Relaxed structures from a DFT study of these cases:
- a Si dangling bond (backed by two N and one O) with added SH near the interface of Si2N2O on Si(001)
- a Si dangling bond (backed by two N and one O) near the interface of Si2N2O on Si(001)

They can include metastable forms and reference structures, such as a clean host or a free molecule. Learned potentials proposed many of the starting structures, and made any amorphous part.

A periodic cell (H8N50O25SSi161, charge +1, net moment 1 μB), relaxed in r2SCAN:
245
Lattice="11.5491 0 0 0 11.5491 0 -0.0578 0.2343 28.0609" pbc="T T T"
O 7.406 7.48 0.113
N 11.286 0.286 0.19
N 3.494 3.408 0.381
Si 9.478 3.909 0.723
Si 6.514 11.473 0.688
Si 1.334 0.408 0.932
Si 5.099 3.727 0.938
Si 5.938 7.604 0.871
Si 1.444 7.811 0.852
Si 9.664 0.105 0.999
Si 10.53 7.82 0.96
Si 2.051 4.062 1.149
Si 1.905 9.85 2.023
Si 5.794 1.817 2.115
Si 9.655 5.885 2.067
Si 5.957 9.629 2.104
Si 5.63 5.711 2.218
Si 9.769 9.667 2.244
Si 9.493 2.073 2.27
Si 1.941 6.031 2.352
Si 1.652 2.142 2.458
Si 3.896 9.771 3.374
Si 3.796 1.929 3.499
Si 7.684 5.819 3.458
Si 7.6 1.994 3.607
Si 11.495 5.808 3.593
Si 7.793 9.616 3.563
Si 0.103 9.764 3.608
Si 3.841 5.941 3.685
Si 11.332 2.066 3.763
Si 3.832 0.053 4.893
Si 3.832 3.898 4.878
Si 7.676 3.946 4.912
Si 7.693 7.71 4.921
Si -0.011 7.787 4.923
Si 3.866 7.908 4.916
Si 7.697 11.578 4.914
Si 11.512 0.088 5.015
Si 11.474 3.981 5.058
Si 1.927 0.079 6.298
Si 5.76 0.066 6.262
Si 9.579 0.053 6.337
Si 1.927 3.904 6.277
Si 5.745 3.95 6.257
Si 9.544 3.948 6.349
Si 1.928 7.794 6.275
Si 5.772 7.812 6.297
Si 9.61 7.764 6.304
Si 5.764 2.017 7.613
Si 1.937 5.838 7.619
Si 5.734 5.855 7.643
Si 1.924 2.002 7.656
Si 9.587 2.002 7.671
Si 9.586 5.856 7.699
Si 1.901 9.705 7.66
Si 5.764 9.729 7.669
Si 9.579 9.686 7.692
Si -0.016 2.004 9.001
Si 3.851 2.027 8.996
Si 7.661 2.014 9.017
Si 0.01 5.805 8.988
Si 3.823 5.823 9.018
Si 7.648 5.841 9.033
Si -0.017 9.696 9.024
Si 3.832 9.72 9.022
Si 7.66 9.727 9.058
Si 0.004 7.728 10.325
Si 3.825 7.76 10.335
Si -0.014 0.097 10.366
Si 3.839 0.129 10.367
Si 7.662 0.124 10.409
Si -0.005 3.903 10.4
Si 3.818 3.908 10.418
Si 7.663 3.909 10.416
Si 7.646 7.772 10.363
Si 9.614 7.728 11.642
Si 9.617 0.108 11.73
Si 1.917 0.168 11.724
Si 5.721 7.724 11.712
Si 1.917 7.761 11.696
Si 5.73 0.131 11.774
Si 1.895 3.901 11.816
Si 5.735 3.883 11.795
Si 9.614 3.895 11.766
Si 9.624 9.657 12.949
Si 1.905 9.745 12.951
Si 5.695 9.678 12.986
Si 5.75 5.816 13.119
Si 1.923 5.873 13.114
Si 9.574 5.859 13.063
Si 9.656 1.983 13.179
Si 1.891 1.999 13.26
Si 5.721 2.01 13.256
Si 7.668 9.533 14.209
Si 3.771 9.698 14.341
Si 0.003 9.829 14.283
Si 11.496 5.992 14.393
Si 7.734 1.933 14.532
Si 3.851 5.803 14.512
Si 7.679 5.768 14.477
Si -0.031 2.041 14.693
Si 3.788 1.988 14.71
Si 7.647 11.36 15.592
Si 7.597 7.742 15.738
Si 3.779 7.804 15.721
Si -0.021 7.999 15.667
Si 0.001 4.188 15.848
Si 7.819 3.879 15.911
Si 3.795 11.443 15.908
Si 11.433 11.498 15.941
Si 3.808 4.003 16.085
Si 9.559 8.216 16.91
Si 5.838 10.688 16.904
Si 1.858 7.872 17.09
Si 5.649 8.171 17.072
Si 5.892 3.66 17.236
Si 9.357 11.11 17.17
Si 9.74 4.408 17.326
Si 1.802 4.648 17.327
Si 1.822 11.108 17.263
O 9.252 1.005 17.985
N 1.694 6.307 18.025
N 1.906 9.452 17.986
N 9.102 9.581 18.053
N 6.075 2.185 18.271
H 10.088 3.338 18.285
O 5.323 7.262 18.438
O 1.498 3.512 18.49
Si 9.773 6.57 18.462
N 1.929 0.662 18.601
N 6.307 4.686 18.626
Si 6.139 0.487 18.739
N 8.262 7.141 19.087
Si 1.732 2.208 19.415
Si 5.506 5.97 19.431
Si 8.834 1.452 19.477
Si 6.637 3.258 19.513
Si 8.304 8.833 19.485
N 11.024 7.038 19.635
N 4.842 11.191 19.62
Si 3.304 0.337 19.729
Si 1.119 6.557 19.681
Si 1.644 9.462 19.696
N 7.487 0.468 19.879
H 7.919 6.657 19.913
O 6.822 9.378 19.918
N 3.377 2.045 19.955
N 8.238 3.01 19.967
N 4.104 5.132 19.993
O 0.06 9.646 20.012
N 2.115 7.913 20.332
O 10.126 1.157 20.407
N 2.462 10.659 20.633
Si 4.114 3.405 20.659
Si 10.847 8.389 20.719
Si 5.521 9.986 20.75
N 1.327 5.318 20.787
O 6.285 6.449 20.839
N 0.809 2.481 20.931
O 5.706 3.118 20.852
N 9.228 8.761 20.953
Si 2.992 5.46 21.238
N 4.75 8.557 21.417
Si 7.495 0.312 21.595
Si 10.843 2.05 21.56
Si 8.435 3.254 21.685
O 10.05 3.48 21.774
Si 1.322 3.904 21.786
Si 3.103 8.102 21.789
N 3.036 3.863 21.854
N 6.037 11.094 22
H 7.697 4.423 22.137
Si 5.925 7.427 22.12
O 0.005 8.193 22.17
Si 2.407 10.766 22.317
N 8.721 10.955 22.338
N 8.045 1.752 22.481
N 3.069 6.56 22.52
Si 8.704 9.272 22.5
O 3.616 11.721 22.706
N 7.179 8.464 22.761
N 2.635 9.241 22.958
O 1.093 11.287 23.067
Si 5.136 0.276 23.228
N 10.764 1.381 23.159
Si 9.145 0.7 23.397
N 5.192 1.981 23.387
H 6.069 2.481 23.449
N 0.82 4.275 23.464
N 5.386 6.365 23.477
H 6.764 8.839 23.617
Si 11.163 8.058 23.738
Si 0.794 1.085 23.911
N 2.202 2.085 23.943
O 7.948 6.057 23.859
N 10.547 6.495 23.918
N 9.789 9.123 23.926
Si 3.79 5.887 23.979
Si 3.887 2.539 24.287
N 3.541 4.226 24.363
Si 11.318 5.104 24.461
Si 1.927 3.64 24.629
Si 6.536 5.954 24.62
Si 2.448 9.136 24.631
Si 9.218 5.954 24.805
N 1.008 8.129 24.782
N 5.378 11.325 24.841
N 8.514 11.559 24.901
N 9.854 4.35 25.007
H 5.265 10.361 25.137
O 6.548 4.449 25.223
O 3.957 8.772 25.308
Si 9.232 10.039 25.279
O 0.418 0.976 25.472
N 3.178 6.484 25.495
O 6.46 7.084 25.799
Si 1.529 6.923 25.909
N 4.103 2.065 25.984
N 0.521 5.599 25.971
S 2.325 10.697 26.008
Si 5.377 0.952 26.094
O 8.109 9.191 26.113
N 6.814 1.943 26.172
O 8.948 6.695 26.228
N 1.669 3.341 26.315
H 1.04 10.422 26.252
O 10.435 10.549 26.277
Si 8.196 0.963 26.369
N 9.684 1.77 26.362
Si 9.711 3.459 26.448
Si 10.9 0.573 26.57
Si 6.848 3.621 26.608
Si 3.694 7.736 26.573
Si 7.73 7.702 26.606
Si 2.945 2.523 27.153
Si 0.755 4.436 27.266
N 2.095 7.704 27.347
N 8.334 3.928 27.377
O 5.41 11.635 27.485
O 5.748 4.24 27.577
H 10.046 8.203 27.618
N 10.766 3.927 27.708
O 4.763 7.911 27.741
O 2.353 1.172 27.873
N 8.106 0.266 28.018

A periodic cell (H8N50O25SSi161), relaxed in r2SCAN:
245
Lattice="11.5491 0 0 0 11.5491 0 -0.0578 0.2343 28.0609" pbc="T T T"
O 7.403 7.478 0.103
N 11.309 0.271 0.179
N 3.514 3.401 0.388
Si 9.494 3.904 0.729
Si 6.522 11.464 0.688
Si 1.359 0.385 0.92
Si 5.12 3.722 0.947
Si 5.939 7.602 0.872
Si 1.433 7.793 0.865
Si 9.682 0.102 0.986
Si 10.528 7.813 0.963
Si 2.066 4.048 1.159
Si 1.913 9.835 2.017
Si 5.808 1.807 2.11
Si 9.66 5.879 2.066
Si 5.963 9.624 2.1
Si 5.633 5.709 2.215
Si 9.776 9.668 2.236
Si 9.505 2.061 2.26
Si 1.662 2.118 2.445
Si 1.943 6.016 2.358
Si 3.901 9.76 3.375
Si 3.805 1.923 3.493
Si 7.688 5.815 3.457
Si 7.613 1.988 3.603
Si 11.497 5.796 3.596
Si 7.801 9.611 3.559
Si 0.109 9.755 3.603
Si 3.845 5.935 3.687
Si 11.343 2.057 3.755
Si 3.836 0.047 4.885
Si 3.84 3.889 4.87
Si 7.683 3.938 4.905
Si 7.697 7.707 4.916
Si -0.006 7.78 4.917
Si 3.873 7.901 4.915
Si 7.703 11.573 4.908
Si 11.517 0.08 5.007
Si 11.477 3.966 5.05
Si 1.93 0.073 6.293
Si 5.764 0.059 6.257
Si 1.931 3.899 6.269
Si 5.75 3.945 6.251
Si 9.549 3.943 6.346
Si 1.931 7.789 6.273
Si 5.777 7.807 6.298
Si 9.615 7.757 6.302
Si 9.584 11.596 6.332
Si 1.927 2 7.649
Si 5.769 2.013 7.606
Si 1.941 5.83 7.612
Si 5.739 5.848 7.639
Si 9.589 1.997 7.665
Si 9.589 5.848 7.695
Si 1.903 9.702 7.656
Si 5.767 9.725 7.666
Si 9.582 9.681 7.689
Si -0.013 2.001 8.996
Si 3.853 2.025 8.99
Si 7.663 2.01 9.013
Si 0.014 5.802 8.984
Si 3.824 5.82 9.013
Si 7.652 5.839 9.031
Si -0.014 9.693 9.022
Si 3.833 9.716 9.021
Si 7.662 9.724 9.057
Si 0.006 7.723 10.324
Si 3.825 7.755 10.332
Si -0.013 0.095 10.364
Si 3.84 0.129 10.364
Si 7.664 0.122 10.408
Si -0.002 3.899 10.398
Si 3.821 3.905 10.415
Si 7.665 3.905 10.414
Si 7.646 7.768 10.363
Si 9.615 7.729 11.639
Si 9.618 0.107 11.728
Si 1.917 0.165 11.723
Si 5.72 7.724 11.708
Si 1.918 7.76 11.695
Si 5.73 0.129 11.772
Si 1.897 3.899 11.815
Si 5.737 3.882 11.792
Si 9.616 3.894 11.765
Si 9.626 9.656 12.949
Si 1.905 9.743 12.954
Si 5.692 9.675 12.983
Si 5.749 5.815 13.117
Si 1.923 5.872 13.115
Si 9.577 5.86 13.062
Si 9.659 1.981 13.18
Si 1.891 1.996 13.261
Si 5.722 2.01 13.255
Si 7.663 9.535 14.199
Si 3.772 9.699 14.339
Si 0.001 9.827 14.282
Si 11.496 5.993 14.392
Si 7.734 1.933 14.529
Si 3.852 5.804 14.51
Si 7.678 5.77 14.474
Si -0.03 2.039 14.693
Si 3.789 1.986 14.707
Si 7.649 11.357 15.587
Si 7.598 7.746 15.732
Si 3.778 7.806 15.722
Si -0.016 8 15.671
Si 0.004 4.189 15.849
Si 7.82 3.879 15.908
Si 3.792 11.442 15.91
Si 11.435 11.493 15.946
Si 3.807 4.004 16.082
Si 9.557 8.218 16.905
Si 5.838 10.688 16.896
Si 1.86 7.874 17.09
Si 5.651 8.176 17.064
Si 5.89 3.665 17.225
Si 9.354 11.11 17.157
Si 9.74 4.409 17.322
Si 1.803 4.649 17.323
Si 1.825 11.107 17.262
O 9.243 1.011 17.968
N 1.697 6.307 18.03
N 1.91 9.453 17.996
N 9.101 9.583 18.054
N 6.067 2.188 18.267
H 10.086 3.342 18.286
O 5.32 7.27 18.436
O 1.5 3.513 18.49
Si 9.77 6.572 18.454
N 1.929 0.66 18.607
N 6.3 4.691 18.621
Si 6.135 0.488 18.728
N 8.261 7.14 19.086
Si 1.734 2.209 19.411
Si 5.501 5.977 19.424
Si 8.828 1.458 19.458
Si 6.629 3.262 19.504
Si 8.302 8.835 19.478
N 11.022 7.041 19.631
N 4.84 11.194 19.619
Si 3.303 0.339 19.731
Si 1.117 6.558 19.68
Si 1.644 9.464 19.7
N 7.486 0.469 19.868
H 7.921 6.658 19.913
O 6.818 9.375 19.925
N 3.377 2.048 19.959
N 8.23 3.013 19.955
N 4.101 5.139 19.992
O 0.062 9.649 20.027
N 2.111 7.915 20.344
O 10.124 1.167 20.384
N 2.466 10.66 20.643
Si 4.112 3.413 20.655
Si 10.844 8.386 20.717
Si 5.517 9.991 20.748
O 5.704 3.126 20.849
N 1.324 5.32 20.79
O 6.274 6.461 20.835
N 0.812 2.484 20.928
N 9.225 8.761 20.947
Si 2.99 5.468 21.238
N 4.738 8.572 21.431
Si 10.838 2.058 21.538
Si 7.499 0.315 21.582
Si 8.432 3.257 21.67
O 10.046 3.489 21.754
Si 1.326 3.904 21.785
Si 3.091 8.113 21.806
N 3.039 3.87 21.856
N 6.04 11.101 21.994
H 7.694 4.426 22.126
Si 5.919 7.436 22.117
O -0.004 8.174 22.17
Si 2.407 10.77 22.325
N 8.723 10.957 22.326
N 8.044 1.755 22.468
N 3.065 6.565 22.523
Si 8.701 9.273 22.491
O 3.622 11.713 22.723
N 7.178 8.464 22.758
N 2.612 9.248 22.985
N 10.759 1.385 23.129
O 1.1 11.307 23.075
Si 5.147 0.281 23.226
Si 9.144 0.704 23.386
N 5.2 1.987 23.381
H 6.078 2.486 23.43
N 0.823 4.261 23.464
N 5.387 6.373 23.474
H 6.781 8.817 23.631
Si 11.143 8.036 23.735
Si 0.788 1.119 23.89
N 2.22 2.092 23.939
O 7.947 6.046 23.854
N 10.537 6.47 23.915
N 9.779 9.113 23.914
Si 3.793 5.899 23.977
Si 3.897 2.55 24.281
N 3.55 4.237 24.37
Si 11.315 5.085 24.46
Si 1.936 3.645 24.64
Si 6.536 5.96 24.618
Si 2.376 9.152 24.658
Si 9.213 5.93 24.806
N 0.977 8.1 24.787
N 5.389 11.333 24.839
N 8.516 11.563 24.889
N 9.854 4.328 25.01
H 5.282 10.37 25.137
O 6.551 4.46 25.232
Si 9.24 10.042 25.266
O 0.394 1.093 25.442
O 3.873 8.869 25.383
N 3.19 6.522 25.477
O 6.462 7.106 25.781
Si 1.528 6.905 25.908
N 4.114 2.053 25.976
N 0.541 5.567 25.957
H 3.051 11.303 25.961
Si 5.411 0.964 26.09
O 8.123 9.192 26.109
S 1.938 10.58 26.124
N 6.839 1.95 26.165
O 8.941 6.682 26.223
O 10.454 10.546 26.238
N 1.701 3.338 26.326
Si 8.216 0.955 26.375
N 9.702 1.747 26.386
Si 9.726 3.434 26.456
Si 10.948 0.548 26.556
Si 6.866 3.626 26.613
Si 7.735 7.705 26.601
Si 3.67 7.756 26.591
Si 2.97 2.52 27.165
Si 0.772 4.421 27.274
N 8.351 3.923 27.38
N 2.082 7.661 27.361
O 5.423 11.637 27.473
O 5.761 4.237 27.579
H 10.051 8.192 27.616
N 10.781 3.919 27.708
O 4.761 7.918 27.739
O 2.392 1.149 27.86
N 8.112 0.25 28.011

A periodic cell (H8N50O25SSi161), relaxed in r2SCAN:
245
Lattice="11.5491 0 0 0 11.5491 0 -0.0578 0.2343 28.0609" pbc="T T T"
O 7.404 7.475 0.109
N 11.288 0.279 0.184
N 3.503 3.409 0.37
Si 9.483 3.905 0.723
Si 6.518 11.47 0.685
Si 1.341 0.398 0.922
Si 5.11 3.725 0.935
Si 5.941 7.586 0.881
Si 1.437 7.806 0.856
Si 9.665 0.102 1.002
Si 10.528 7.814 0.959
Si 2.058 4.058 1.146
Si 1.907 9.847 2.011
Si 5.801 1.812 2.103
Si 9.658 5.879 2.064
Si 5.959 9.623 2.092
Si 5.635 5.699 2.224
Si 9.768 9.663 2.239
Si 9.497 2.067 2.264
Si 1.943 6.025 2.349
Si 1.654 2.132 2.442
Si 3.898 9.765 3.369
Si 3.799 1.929 3.489
Si 7.69 5.811 3.462
Si 7.603 1.992 3.603
Si 11.498 5.8 3.591
Si 7.792 9.608 3.559
Si 0.105 9.759 3.601
Si 3.841 5.936 3.686
Si 11.338 2.064 3.756
Si 3.833 0.05 4.881
Si 3.836 3.892 4.87
Si 7.682 3.938 4.909
Si 7.694 7.706 4.918
Si -0.008 7.783 4.914
Si 3.869 7.904 4.911
Si 7.698 11.574 4.905
Si 11.514 0.084 5.005
Si 11.476 3.972 5.051
Si 1.928 0.076 6.291
Si 5.76 0.062 6.255
Si 1.929 3.901 6.27
Si 5.746 3.947 6.251
Si 9.549 3.945 6.348
Si 1.929 7.791 6.271
Si 5.772 7.808 6.296
Si 9.613 7.759 6.3
Si 9.581 11.598 6.329
Si 1.926 2 7.649
Si 5.767 2.014 7.605
Si 1.94 5.832 7.611
Si 5.736 5.849 7.639
Si 9.589 1.997 7.665
Si 9.588 5.85 7.695
Si 1.902 9.704 7.654
Si 5.765 9.727 7.664
Si 9.581 9.683 7.686
Si -0.014 2 8.997
Si 3.852 2.025 8.99
Si 7.662 2.011 9.012
Si 0.013 5.804 8.984
Si 3.823 5.821 9.014
Si 7.651 5.841 9.031
Si -0.015 9.694 9.021
Si 3.832 9.717 9.02
Si 7.661 9.725 9.055
Si 0.007 7.724 10.323
Si 3.825 7.756 10.332
Si -0.012 0.095 10.365
Si 3.841 0.129 10.364
Si 7.664 0.123 10.407
Si -0.002 3.9 10.398
Si 3.821 3.906 10.416
Si 7.666 3.906 10.413
Si 7.646 7.769 10.362
Si 9.616 7.729 11.639
Si 9.618 0.107 11.728
Si 1.918 0.164 11.723
Si 5.721 7.725 11.709
Si 1.919 7.76 11.695
Si 5.731 0.129 11.772
Si 1.898 3.899 11.815
Si 5.737 3.882 11.792
Si 9.616 3.894 11.765
Si 9.627 9.656 12.949
Si 1.908 9.743 12.955
Si 5.695 9.676 12.984
Si 5.751 5.815 13.117
Si 1.925 5.872 13.115
Si 9.579 5.86 13.062
Si 9.66 1.981 13.18
Si 1.892 1.996 13.261
Si 5.724 2.01 13.256
Si 7.666 9.535 14.201
Si 3.774 9.698 14.34
Si 0.003 9.827 14.281
Si 11.498 5.993 14.393
Si 7.737 1.932 14.529
Si 3.854 5.803 14.51
Si 7.681 5.77 14.474
Si -0.028 2.038 14.693
Si 3.791 1.985 14.708
Si 7.654 11.357 15.59
Si 7.603 7.745 15.734
Si 3.782 7.805 15.723
Si -0.012 8 15.671
Si 0.006 4.188 15.85
Si 7.823 3.879 15.908
Si 3.795 11.441 15.91
Si 11.439 11.492 15.945
Si 3.809 4.003 16.083
Si 9.563 8.216 16.907
Si 5.841 10.686 16.895
Si 1.864 7.875 17.09
Si 5.655 8.172 17.066
Si 5.893 3.663 17.226
Si 9.36 11.109 17.16
Si 9.743 4.408 17.323
Si 1.806 4.648 17.323
Si 1.828 11.105 17.262
O 9.254 1.009 17.974
N 1.698 6.307 18.029
N 1.914 9.452 17.997
N 9.107 9.581 18.056
N 6.071 2.185 18.267
H 10.087 3.34 18.287
O 5.326 7.264 18.438
O 1.503 3.511 18.491
Si 9.776 6.571 18.458
N 1.929 0.657 18.608
N 6.305 4.687 18.622
Si 6.136 0.484 18.727
N 8.266 7.138 19.087
Si 1.736 2.206 19.41
Si 5.507 5.972 19.427
Si 8.831 1.454 19.462
Si 6.632 3.258 19.506
Si 8.308 8.832 19.48
N 11.026 7.043 19.636
N 4.84 11.188 19.614
Si 3.304 0.335 19.733
Si 1.12 6.56 19.677
Si 1.647 9.465 19.703
N 7.488 0.466 19.867
H 7.925 6.656 19.914
O 6.825 9.374 19.918
N 3.378 2.043 19.958
N 8.232 3.009 19.961
N 4.106 5.134 19.994
O 0.063 9.652 20.022
N 2.115 7.915 20.342
O 10.122 1.16 20.395
N 2.464 10.662 20.649
Si 4.114 3.406 20.656
Si 10.85 8.39 20.721
Si 5.52 9.982 20.741
O 5.706 3.121 20.848
N 1.325 5.32 20.785
O 6.285 6.448 20.838
N 0.809 2.482 20.927
N 9.229 8.756 20.952
Si 2.99 5.461 21.236
N 4.748 8.555 21.416
Si 10.839 2.056 21.542
Si 7.499 0.307 21.58
Si 8.43 3.25 21.677
O 10.044 3.482 21.766
Si 1.32 3.907 21.78
N 3.032 3.862 21.849
Si 3.102 8.101 21.8
N 6.04 11.094 21.985
H 7.692 4.418 22.135
Si 5.923 7.426 22.118
O 0.008 8.2 22.175
Si 2.426 10.759 22.334
N 8.722 10.951 22.328
N 8.046 1.746 22.472
N 3.065 6.556 22.522
Si 8.703 9.267 22.497
O 3.629 11.72 22.724
N 7.177 8.462 22.76
N 2.651 9.237 22.979
N 10.764 1.376 23.136
O 1.114 11.261 23.112
Si 5.158 0.281 23.223
Si 9.14 0.693 23.39
N 5.193 1.988 23.371
H 6.065 2.495 23.45
N 0.818 4.272 23.459
N 5.383 6.362 23.475
H 6.766 8.833 23.619
Si 11.165 8.067 23.744
Si 0.78 1.092 23.882
N 2.191 2.078 23.945
O 7.949 6.057 23.853
N 10.552 6.5 23.92
N 9.783 9.121 23.924
Si 3.786 5.881 23.979
Si 3.887 2.532 24.28
N 3.541 4.216 24.351
Si 11.318 5.105 24.459
Si 1.926 3.64 24.625
Si 6.537 5.95 24.614
Si 2.445 9.174 24.66
Si 9.22 5.955 24.802
N 1.002 8.16 24.798
N 5.461 11.332 24.821
N 8.526 11.56 24.896
N 9.854 4.348 25.001
H 5.304 10.375 25.116
O 6.552 4.445 25.215
O 3.94 8.739 25.346
Si 9.225 10.032 25.279
O 0.394 0.919 25.448
N 3.162 6.457 25.494
O 6.456 7.076 25.795
Si 1.518 6.931 25.906
H 1.508 11.413 25.933
N 4.111 2.066 25.972
N 0.518 5.599 25.965
Si 5.386 0.946 26.084
O 8.089 9.187 26.098
S 2.603 10.695 26.077
N 6.819 1.946 26.165
O 8.944 6.695 26.222
N 1.667 3.336 26.306
O 10.421 10.521 26.287
Si 8.199 0.965 26.367
N 9.694 1.764 26.351
Si 9.716 3.454 26.444
Si 10.88 0.537 26.577
Si 6.853 3.621 26.605
Si 3.685 7.686 26.591
Si 7.723 7.698 26.604
Si 2.954 2.528 27.148
Si 0.759 4.436 27.264
N 8.34 3.923 27.372
N 2.09 7.68 27.354
O 5.42 11.635 27.476
O 5.755 4.248 27.57
H 10.042 8.194 27.617
N 10.77 3.925 27.702
O 2.349 1.173 27.848
O 4.758 7.853 27.754
N 8.111 0.266 28.009

A periodic cell (H8N50O25SSi161), relaxed in r2SCAN:
245
Lattice="11.5491 0 0 0 11.5491 0 -0.0578 0.2343 28.0609" pbc="T T T"
O 7.402 7.478 0.108
N 11.283 0.284 0.183
N 3.493 3.405 0.374
Si 9.476 3.906 0.723
Si 6.508 11.471 0.687
Si 1.332 0.407 0.931
Si 5.1 3.727 0.933
Si 5.935 7.602 0.871
Si 1.439 7.811 0.852
Si 9.659 0.103 0.998
Si 10.528 7.817 0.956
Si 2.051 4.059 1.148
Si 1.901 9.851 2.014
Si 5.793 1.816 2.103
Si 9.652 5.883 2.06
Si 5.955 9.628 2.097
Si 5.624 5.709 2.21
Si 9.765 9.666 2.237
Si 9.49 2.069 2.263
Si 1.938 6.028 2.346
Si 1.647 2.138 2.45
Si 3.892 9.77 3.371
Si 3.793 1.933 3.491
Si 7.679 5.819 3.453
Si 7.596 1.995 3.602
Si 11.492 5.805 3.588
Si 7.79 9.613 3.559
Si 0.099 9.762 3.602
Si 3.836 5.942 3.682
Si 11.328 2.068 3.758
Si 3.827 0.055 4.882
Si 3.83 3.898 4.868
Si 7.674 3.945 4.904
Si 7.688 7.71 4.915
Si 11.535 7.786 4.914
Si 3.863 7.908 4.91
Si 7.694 11.579 4.905
Si 11.508 0.087 5.005
Si 11.469 3.978 5.049
Si 5.741 3.952 6.249
Si 1.922 0.08 6.29
Si 5.755 0.065 6.254
Si 9.575 0.052 6.33
Si 1.924 3.906 6.268
Si 9.541 3.951 6.344
Si 1.924 7.794 6.27
Si 5.767 7.812 6.295
Si 9.607 7.762 6.299
Si 1.921 2.005 7.647
Si 5.762 2.018 7.603
Si 1.935 5.836 7.611
Si 5.731 5.853 7.638
Si 9.583 2.003 7.662
Si 9.582 5.854 7.695
Si 1.897 9.707 7.653
Si 5.76 9.73 7.663
Si 9.575 9.686 7.686
Si -0.019 2.005 8.994
Si 3.847 2.029 8.988
Si 7.657 2.015 9.01
Si 0.008 5.807 8.983
Si 3.818 5.824 9.013
Si 7.645 5.845 9.03
Si 3.827 9.72 9.019
Si 11.528 9.697 9.02
Si 7.655 9.728 9.054
Si 0.002 7.728 10.323
Si 3.821 7.76 10.332
Si -0.018 0.098 10.363
Si 3.836 0.132 10.362
Si 7.659 0.126 10.405
Si -0.007 3.903 10.397
Si 3.816 3.909 10.414
Si 7.66 3.909 10.411
Si 7.64 7.772 10.361
Si 9.61 7.732 11.638
Si 9.613 0.109 11.725
Si 1.913 0.167 11.721
Si 5.716 7.728 11.708
Si 1.914 7.763 11.695
Si 5.726 0.132 11.77
Si 1.893 3.901 11.813
Si 5.733 3.884 11.79
Si 9.611 3.896 11.763
Si 9.622 9.659 12.947
Si 1.904 9.746 12.954
Si 5.691 9.679 12.983
Si 5.746 5.817 13.116
Si 1.921 5.874 13.114
Si 9.573 5.862 13.06
Si 9.655 1.983 13.177
Si 1.888 1.998 13.26
Si 5.72 2.012 13.254
Si 7.662 9.539 14.201
Si 3.771 9.7 14.338
Si -0.003 9.829 14.279
Si 11.492 5.993 14.39
Si 7.732 1.934 14.528
Si 3.85 5.802 14.51
Si 7.675 5.772 14.473
Si 3.788 1.986 14.706
Si 11.515 2.039 14.69
Si 7.651 11.36 15.592
Si 7.597 7.747 15.732
Si 3.779 7.805 15.72
Si -0.018 8 15.667
Si 0.001 4.188 15.847
Si 7.818 3.881 15.906
Si 3.793 11.443 15.909
Si 11.434 11.494 15.943
Si 3.807 4.002 16.084
Si 9.558 8.217 16.904
Si 5.838 10.688 16.898
Si 1.858 7.872 17.083
Si 5.651 8.173 17.066
Si 5.892 3.662 17.228
Si 9.357 11.111 17.162
Si 9.738 4.408 17.32
Si 1.8 4.645 17.32
Si 1.824 11.108 17.256
O 9.254 1.006 17.984
N 1.693 6.304 18.023
N 1.908 9.452 17.986
N 9.103 9.582 18.054
N 6.073 2.186 18.269
H 10.08 3.34 18.284
O 5.323 7.264 18.437
O 1.495 3.512 18.49
Si 9.77 6.571 18.453
N 1.927 0.661 18.6
N 6.306 4.687 18.624
Si 6.137 0.486 18.732
N 8.262 7.14 19.087
Si 1.73 2.207 19.411
Si 5.505 5.971 19.426
Si 8.832 1.452 19.472
Si 6.634 3.258 19.509
Si 8.305 8.834 19.479
N 11.022 7.038 19.632
N 4.841 11.193 19.619
Si 3.302 0.337 19.725
Si 1.116 6.555 19.673
Si 1.643 9.461 19.69
N 7.485 0.468 19.876
H 7.922 6.657 19.914
O 6.822 9.377 19.92
N 3.374 2.045 19.955
N 8.234 3.009 19.966
N 4.103 5.133 19.991
O 0.06 9.646 20.014
N 2.113 7.911 20.329
O 10.121 1.157 20.408
N 2.462 10.658 20.631
Si 4.111 3.406 20.655
Si 10.845 8.387 20.714
Si 5.519 9.987 20.745
O 5.703 3.119 20.849
N 1.323 5.319 20.784
O 6.282 6.449 20.837
N 0.806 2.482 20.93
N 9.227 8.761 20.95
Si 2.989 5.461 21.233
N 4.747 8.558 21.415
Si 7.493 0.311 21.591
Si 10.84 2.05 21.558
Si 8.431 3.252 21.682
O 10.046 3.48 21.773
Si 1.32 3.905 21.782
Si 3.101 8.102 21.784
N 3.033 3.864 21.85
N 6.035 11.094 21.997
H 7.693 4.421 22.135
Si 5.923 7.428 22.116
O 0.003 8.19 22.167
Si 2.405 10.765 22.313
N 8.719 10.955 22.334
N 8.041 1.75 22.479
N 3.067 6.56 22.517
Si 8.703 9.271 22.495
O 3.614 11.718 22.706
N 7.178 8.462 22.759
N 2.631 9.239 22.954
O 1.09 11.287 23.064
Si 5.135 0.276 23.225
N 10.761 1.379 23.156
Si 9.14 0.699 23.396
N 5.188 1.981 23.382
H 6.065 2.48 23.449
N 0.818 4.275 23.461
N 5.384 6.364 23.473
H 6.767 8.83 23.62
Si 11.16 8.056 23.734
Si 0.791 1.084 23.909
N 2.198 2.084 23.938
O 7.946 6.055 23.853
N 10.544 6.493 23.915
N 9.786 9.122 23.921
Si 3.787 5.886 23.975
Si 3.883 2.537 24.285
N 3.539 4.224 24.36
Si 11.316 5.103 24.46
Si 1.924 3.639 24.627
Si 6.534 5.951 24.615
Si 2.446 9.133 24.627
Si 9.216 5.951 24.801
N 1.005 8.126 24.778
N 5.378 11.325 24.837
N 8.508 11.557 24.898
N 9.852 4.348 25.002
H 5.265 10.361 25.132
O 6.547 4.446 25.215
O 3.955 8.771 25.304
Si 9.229 10.038 25.275
O 0.415 0.975 25.469
N 3.175 6.484 25.49
O 6.459 7.082 25.792
Si 1.527 6.922 25.907
N 4.099 2.063 25.979
N 0.521 5.596 25.967
S 2.325 10.697 25.997
Si 5.375 0.95 26.092
O 8.106 9.188 26.106
N 6.81 1.943 26.166
O 8.944 6.692 26.223
H 1.04 10.426 26.245
N 1.667 3.34 26.311
O 10.435 10.547 26.266
Si 8.192 0.961 26.37
N 9.68 1.768 26.353
Si 9.707 3.457 26.445
Si 10.897 0.572 26.568
Si 6.845 3.62 26.604
Si 3.69 7.735 26.571
Si 7.727 7.699 26.604
Si 2.942 2.52 27.152
Si 0.753 4.433 27.266
N 2.092 7.704 27.343
N 8.331 3.926 27.372
O 5.406 11.631 27.478
O 5.743 4.245 27.566
H 10.045 8.201 27.613
N 10.762 3.925 27.702
O 4.763 7.912 27.733
O 2.347 1.167 27.862
N 8.101 0.263 28.01
